Simulation summary

We ran r²SCAN on a substrate-free layer, 0.62 nm thick, parallel to the (111) plane of NiSi2 (Fm-3m) ([1-21] transport at 300 K, 6 atomic layers, two Si-terminated surfaces with an as-cut outer Si–Ni interlayer distance of 0.78 Å) (remark: not checked against measurements; magnetic here, unlike the bulk, perhaps spuriously; another spin state competes) and found that its ballistic electrical conductance per unit width with a rigid -0.1 eV shift of the Fermi level is 4.08 G₀/nm and its ballistic electrical conductance per unit width with a rigid +0.1 eV shift of the Fermi level is 4.42 G₀/nm.

We ran r²SCAN on a substrate-free layer, 0.67 nm thick, parallel to the (101) plane of Al3Os2 (I4/mmm) (11-layer slab, Al-terminated on both sides, outermost Al–Al interlayer spacing 0.59 Å before relaxation, transport along [010] at 300 K) (remark: not checked against measurements) and found that its ballistic electrical conductance per unit transverse length is 4.91 G₀/nm, its specific ballistic conductance Gb/A is 0.570 ×10¹⁵ S/m², its ballistic conductance per area normalized to the bulk value is 1.07 and its electrical conductivity normalized to the bulk value for the same constant relaxation time is 0.598.

When a substrate-free layer, 2.98 nm thick, parallel to the (10-10) plane of Co (P63/mmc) (28 atomic planes, top and bottom Co-terminated and truncated 0.71 Å above the next plane, [1-210] transport at 300 K) is calculated with RPBE on rescaled PBEsol geometries (remark: not checked against measurements; a lower magnetic state may have been missed), the ballistic electrical conductance per unit transverse length is 41.7 G₀/nm, the specific ballistic conductance Gb/A is 1.06 ×10¹⁵ S/m², the ballistic conductance per area normalized to the bulk value is 0.994, the electrical conductivity normalized to the bulk value for the same constant relaxation time is 0.979 and the majority-spin fraction of the ballistic conductance is 47 %.

We ran PBEsol on rescaled r2SCAN geometries on a substrate-free layer, 2.9 nm thick, parallel to the (110) plane of Mo (Im-3m) (13 atomic planes, ordered array of 7.1 F adatoms per nm² on the upper surface, at 300 K, current flow in the [1-1-1] direction) (remark: not checked against measurements) and found that its ballistic electrical conductance per unit width with a rigid -0.2 eV shift of the Fermi level is 40.1 G₀/nm, its ballistic electrical conductance per unit width with a rigid -0.1 eV shift of the Fermi level is 40.5 G₀/nm, its ballistic electrical conductance per unit width with a rigid +0.1 eV shift of the Fermi level is 42.2 G₀/nm and its ballistic electrical conductance per unit width with a rigid +0.2 eV shift of the Fermi level is 45.3 G₀/nm.

When a substrate-free layer, 2.23 nm thick, parallel to the (0001) plane of Re (P63/mmc) (at 300 K, for charge transport in the [1-100] direction in a slab of 10 atomic planes) is calculated with r²SCAN (remark: not checked against measurements), the ballistic electrical conductance per unit width with a rigid -0.2 eV shift of the Fermi level is 37.4 G₀/nm, the ballistic electrical conductance per unit width with a rigid -0.1 eV shift of the Fermi level is 32.8 G₀/nm, the ballistic electrical conductance per unit width with a rigid +0.1 eV shift of the Fermi level is 28.8 G₀/nm and the ballistic electrical conductance per unit width with a rigid +0.2 eV shift of the Fermi level is 28.0 G₀/nm.

We ran r²SCAN on a substrate-free layer, 1.14 nm thick, parallel to the (110) plane of Si2W (I4/mmm) (5 atomic planes, ordered array of 5.6 H adatoms per nm² on the upper surface, at 300 K, current flow in the [1-10] direction) (remark: not checked against measurements) and found that its ballistic electrical conductance per unit transverse length is 5.24 G₀/nm, its specific ballistic conductance Gb/A is 0.358 ×10¹⁵ S/m², its ballistic conductance per area normalized to the bulk value is 2.73, its electrical conductivity normalized to the bulk value for the same constant relaxation time is 1.50 and its ballistic conductance normalized to the clean-film value in the same crystallographic direction is 0.853.

When a free-standing 1.07 nm thick (11-20) film of Al3Ir (P63/mmc) (5 atomic layers, 300 K, current along [1-100]) is calculated with PBEsol on rescaled r2SCAN geometries (remark: not checked against measurements), the ballistic electrical conductance per unit width with a rigid -0.2 eV shift of the Fermi level is 6.77 G₀/nm, the ballistic electrical conductance per unit width with a rigid -0.1 eV shift of the Fermi level is 6.44 G₀/nm, the ballistic electrical conductance per unit width with a rigid +0.1 eV shift of the Fermi level is 5.61 G₀/nm and the ballistic electrical conductance per unit width with a rigid +0.2 eV shift of the Fermi level is 5.40 G₀/nm.

When a substrate-free layer, 0.71 nm thick, parallel to the (111) plane of Ag (Fm-3m) (3 atomic planes, ordered array of 6.9 Cl adatoms per nm² on the upper surface, at 300 K, current flow in the [10-1] direction) is calculated with r²SCAN (remark: not checked against measurements; the adsorbed atoms are so close that they probably repel and overlap), the ballistic electrical conductance per unit transverse length is 5.75 G₀/nm, the specific ballistic conductance Gb/A is 0.626 ×10¹⁵ S/m², the ballistic conductance per area normalized to the bulk value is 0.690, the electrical conductivity normalized to the bulk value for the same constant relaxation time is 0.455 and the ballistic conductance normalized to the clean-film value in the same crystallographic direction is 0.655.